Computed values

Cl_Cu defect 5.4 Å below the Cu(100) surface / BEEF-vdW on rescaled rev-vdW-DF2 geometries (remark: the same calculation in rev-vdW-DF2 missed its lab check on pure metals) / substitution energy (Cl taken from gaseous HCl minus ½ H2, Cu returned to solid Cu): 2.16 eV
one arsenic atom incorporated on the aluminum sublattice of NiAl at 2.1 Å below the Al/Ni-terminated (110) face / BEEF-vdW on rescaled rev-vdW-DF2 geometries (remark: the same calculation in rev-vdW-DF2 missed its lab check on pure metals) / substitution energy (As taken from gaseous AsH3 minus 3/2 H2, Al returned to solid Al): 0.80 eV / segregation energy (from the like site 4.2 Å deep, negative if this site is favored): -0.24 eV
single Zn_Al defect 1.1 Å beneath the Al-terminated Al<sub>3</sub>Ti(110) surface / RPBE on rescaled rev-vdW-DF2 geometries (remark: the same calculation in rev-vdW-DF2 missed its lab check on pure metals) / substitution energy (Zn taken from solid Zn, Al returned to solid Al): 0.52 eV / segregation energy (from the like site 4.0 Å deep, negative if this site is favored): -0.03 eV
Sn_Mo defect 4.4 Å below the Mo(110) surface / r²SCAN+rVV10 on rescaled rev-vdW-DF2 geometries (remark: the same calculation in rev-vdW-DF2 missed its lab check on pure metals) / substitution energy (Sn taken from solid α-Sn, Mo returned to solid Mo): 0.55 eV
Mg in place of one Al atom 4.7 Å below the Al(111) surface / BEEF-vdW on rescaled rev-vdW-DF2 geometries (remark: the same calculation in rev-vdW-DF2 missed its lab check on pure metals) / substitution energy (Mg taken from solid Mg, Al returned to solid Al): 0.15 eV
Si-terminated tetragonal MoSi<sub>2</sub>(112) with one Mo atom 5.0 Å below the surface replaced by Zn / rev-vdW-DF2 (remark: this method missed its lab check on pure metals) / substitution energy (Zn taken from solid Zn, Mo returned to solid Mo): 3.33 eV
Cl in place of one Al atom in the top plane of the Al/Co-terminated CoAl(110) surface, Cl relaxes off the site / r²SCAN+rVV10 on rescaled rev-vdW-DF2 geometries (remark: the same calculation in rev-vdW-DF2 missed its lab check on pure metals; the slab may have a lower magnetic state) / substitution energy (Cl taken from gaseous HCl minus ½ H2, Al returned to solid Al): 1.44 eV / segregation energy (from the like site 4.1 Å deep, negative if this site is favored): -4.71 eV
single In-for-Ni substitution (site depth 3.8 Å) in Ni-terminated δ-Ni<sub>2</sub>Si(100), axis convention b < a < c, In relaxes away from the substitutional site / rev-vdW-DF2 (remark: this method missed its lab check on pure metals; the clean slab may be magnetic; a host atom moved far off its site) / substitution energy (In taken from gaseous InH3 minus 3/2 H2, Ni returned to ferromagnetic solid Ni): 0.38 eV
single H_Si defect 6.1 Å beneath the Si-terminated CoSi<sub>2</sub>(111) surface, H sits at the side of the vacancy, whose formation is included / r²SCAN+rVV10 on rescaled rev-vdW-DF2 geometries (remark: the same calculation in rev-vdW-DF2 missed its lab check on pure metals; the thin clean slab is slightly more stable with its upper planes slid) / substitution energy (H taken from gaseous ½ H2, Si returned to solid Si): 2.33 eV
single Zn_Si defect 4.1 Å beneath the Si-terminated NbSi<sub>2</sub>(10-12) surface / r²SCAN+rVV10 on rescaled rev-vdW-DF2 geometries (remark: the same calculation in rev-vdW-DF2 missed its lab check on pure metals) / substitution energy (Zn taken from solid Zn, Si returned to solid Si): 1.15 eV
B in place of one Nb atom 2.2 Å below the Nb(110) surface / BEEF-vdW on rescaled rev-vdW-DF2 geometries (remark: the same calculation in rev-vdW-DF2 missed its lab check on pure metals) / substitution energy (B taken from gaseous BH3 minus 3/2 H2, Nb returned to solid Nb): 0.16 eV / segregation energy (from the like site 4.6 Å deep, negative if this site is favored): -0.28 eV
Cu in place of one Sc atom 2.6 Å below the Sc-terminated ScSi(010) surface, axes c < a < b / r²SCAN+rVV10 on rescaled rev-vdW-DF2 geometries (remark: the same calculation in rev-vdW-DF2 missed its lab check on pure metals) / substitution energy (Cu taken from solid Cu, Sc returned to solid Sc): 2.85 eV
Ru in place of one Al atom 2.7 Å below the Al-terminated γ-TiAl(110) surface, indices of the four-atom cell / r²SCAN+rVV10 on rescaled rev-vdW-DF2 geometries (remark: the same calculation in rev-vdW-DF2 missed its lab check on pure metals; the slab may have a lower magnetic state) / substitution energy (Ru taken from solid Ru, Al returned to solid Al): -0.13 eV / segregation energy (from the like site 5.5 Å deep, negative if this site is favored): -0.01 eV
Ti in place of one W atom 2.2 Å below the W(110) surface / rev-vdW-DF2 (remark: this method missed its lab check on pure metals) / substitution energy (Ti taken from solid Ti, W returned to solid W): -0.87 eV / segregation energy (from the like site 4.4 Å deep, negative if this site is favored): 0.00 eV
substitutional I at a lattice site 3.9 Å below the stepped Ru(10-15) surface / rev-vdW-DF2 (remark: this method missed its lab check on pure metals) / substitution energy (I taken from gaseous HI minus ½ H2, Ru returned to solid Ru): 3.49 eV
Nb_Ir defect 2.2 Å below the Ir(111) surface / rev-vdW-DF2 (remark: this method missed its lab check on pure metals) / substitution energy (Nb taken from solid Nb, Ir returned to solid Ir): -2.68 eV / segregation energy (from the like site 4.4 Å deep, negative if this site is favored): -0.61 eV
one P atom filling a single Ti vacancy 3.1 Å beneath the Si/Ti-terminated (210) facet of TiSi, axes b < c < a, P relaxes off the site / rev-vdW-DF2 (remark: this method missed its lab check on pure metals; metastable, as a structure with a displaced host atom lies lower) / substitution energy (P taken from gaseous PH3 minus 3/2 H2, Ti returned to solid Ti): 2.50 eV / segregation energy (from the like site 5.1 Å deep, negative if this site is favored): -0.67 eV
Si-terminated tetragonal WSi<sub>2</sub>(112) with one W atom 5.1 Å below the surface replaced by Al / RPBE on rescaled rev-vdW-DF2 geometries (remark: the same calculation in rev-vdW-DF2 missed its lab check on pure metals) / substitution energy (Al taken from solid Al, W returned to solid W): 2.17 eV
one In atom filling a single Si vacancy 3.0 Å beneath the Co/Si-terminated (100) facet of CoSi / r²SCAN+rVV10 on rescaled rev-vdW-DF2 geometries (remark: the same calculation in rev-vdW-DF2 missed its lab check on pure metals; the slab may have a lower magnetic state; the clean slab may be magnetic) / substitution energy (In taken from gaseous InH3 minus 3/2 H2, Si returned to solid Si): 0.67 eV
C in place of one N atom 2.4 Å below the N-terminated ε-TaN(10-11) surface / RPBE on rescaled rev-vdW-DF2 geometries (remark: the same calculation in rev-vdW-DF2 missed its lab check on pure metals) / substitution energy (C taken from gaseous CH4 minus 2 H2, N returned to gaseous NH3 minus 3/2 H2): 1.55 eV
O_Rh defect 5.2 Å below the Rh(110) surface, structural relaxation displaces oxygen from the site / BEEF-vdW on rescaled rev-vdW-DF2 geometries (remark: the same calculation in rev-vdW-DF2 missed its lab check on pure metals) / substitution energy (O taken from gaseous H2O minus H2, Rh returned to solid Rh): 3.48 eV
Ni_Pt defect 2.3 Å below the Pt(111) surface / BEEF-vdW on rescaled rev-vdW-DF2 geometries (remark: the same calculation in rev-vdW-DF2 missed its lab check on pure metals; magnetic, but relaxed without spin) / substitution energy (Ni taken from ferromagnetic solid Ni, Pt returned to solid Pt): -0.20 eV
Sn in place of one Rh atom 0.5 Å below the Si-terminated MnP-type RhSi(011) surface, axes b < a < c, Sn relaxes off the site / r²SCAN+rVV10 on rescaled rev-vdW-DF2 geometries (remark: the same calculation in rev-vdW-DF2 missed its lab check on pure metals) / substitution energy (Sn taken from solid α-Sn, Rh returned to solid Rh): 1.43 eV
Ag_Ru in a-Ru<sub>80</sub>P<sub>20</sub>, avg. over sites / PBEsol on r²SCAN geometries (remark: not checked against measurements; a learned potential made the glass) / substitution energy (against bulk Ag and bulk Ru): 1.15 eV
I in place of one Si atom 3.3 Å below the Ni/Si-terminated NiSi(010) surface, axes b < a < c / BEEF-vdW on rescaled rev-vdW-DF2 geometries (remark: the same calculation in rev-vdW-DF2 missed its lab check on pure metals) / substitution energy (I taken from gaseous HI minus ½ H2, Si returned to solid Si): 3.56 eV / segregation energy (from the like site 5.0 Å deep, negative if this site is favored): -0.11 eV
one B atom filling a single Rh vacancy 0.2 Å beneath the Al/Rh-terminated (110) facet of RhAl / rev-vdW-DF2 (remark: this method missed its lab check on pure metals) / substitution energy (B taken from gaseous BH3 minus 3/2 H2, Rh returned to solid Rh): 2.12 eV / segregation energy (from the like site 4.3 Å deep, negative if this site is favored): -1.28 eV
one Zn atom replacing one Al atom 2.3 Å under the Al-terminated (001) face of theta-phase CuAl<sub>2</sub> / r²SCAN+rVV10 on rescaled rev-vdW-DF2 geometries (remark: the same calculation in rev-vdW-DF2 missed its lab check on pure metals; run without spin, though it may be magnetic) / substitution energy (Zn taken from solid Zn, Al returned to solid Al): 0.28 eV / segregation energy (from the like site 4.7 Å deep, negative if this site is favored): -0.01 eV
N in place of one Al atom 2.5 Å below the Al/Sc-terminated Al3Sc(111) surface, N relaxes off the site / BEEF-vdW on rescaled rev-vdW-DF2 geometries (remark: the same calculation in rev-vdW-DF2 missed its lab check on pure metals) / substitution energy (N taken from gaseous NH3 minus 3/2 H2, Al returned to solid Al): 1.01 eV / segregation energy (from the like site 4.9 Å deep, negative if this site is favored): -0.14 eV
Ru in place of one Pd atom 1.9 Å below the Pd(100) surface / r²SCAN+rVV10 on rescaled rev-vdW-DF2 geometries (remark: the same calculation in rev-vdW-DF2 missed its lab check on pure metals) / substitution energy (Ru taken from solid Ru, Pd returned to solid Pd): 0.51 eV / segregation energy (from the like site 3.9 Å deep, negative if this site is favored): 0.03 eV
Pt_Si defect in the topmost plane of the Si-terminated (011) surface of PtSi, lattice constants ordered b < a < c / RPBE on rescaled rev-vdW-DF2 geometries (remark: the same calculation in rev-vdW-DF2 missed its lab check on pure metals) / substitution energy (Pt taken from solid Pt, Si returned to solid Si): 1.01 eV / segregation energy (from the like site 5.1 Å deep, negative if this site is favored): -0.07 eV
I_Mo defect 0.6 Å beneath the Si-terminated (110) surface of Mo<sub>3</sub>Si, structural relaxation displaces iodine from the site / rev-vdW-DF2 (remark: this method missed its lab check on pure metals; metastable, as the impurity lies lower away from the site) / substitution energy (I taken from gaseous HI minus ½ H2, Mo returned to solid Mo): 0.74 eV / segregation energy (from the like site 4.1 Å deep, negative if this site is favored): -4.23 eV
substitutional O at a top-layer Si site of the Si-terminated C54-TiSi<sub>2</sub>(111) surface, indexed with a < b < c, O off-site after relaxation / r²SCAN+rVV10 on rescaled rev-vdW-DF2 geometries (remark: the same calculation in rev-vdW-DF2 missed its lab check on pure metals; the clean surface is partly reconstructed) / substitution energy (O taken from gaseous H2O minus H2, Si returned to solid Si): -0.97 eV / segregation energy (from the like site 4.4 Å deep, negative if this site is favored): -2.58 eV